Simulation summary

| Formula | Space group | Case | Theory | Calculated energy gap [eV] |
|---|---|---|---|---|
| NSbSr2Zn | P21/m, No. 11 | - | HSE | 1.00 |
| Mo8NbW2 | C2/m, No. 12 | -0.8% biaxial strain in the (010) plane | HSE | 0.00 |